Simulation summary

Crystal  System  Functional  Remark  Phonon frequency (below which 50% of the heat is carried) [THz]  Phonon mean free path (below which 50% of the heat is carried) [nm]
4H-silicon carbide  substitutional vanadium on the Si site, 4H polytype, quasi-cubic (k) Si site, charge -1, 2 unpaired electrons, no free-carrier scattering, 1e20 defects/cm³, 300 K, relaxation-time approximation  r²SCAN + T-matrix and Boltzmann transport  this method missed its lab check on dopants that give free carriers; the defect's scattering is probably a little low; leaves out scattering by the defect's spin or reorientation  2.7  1300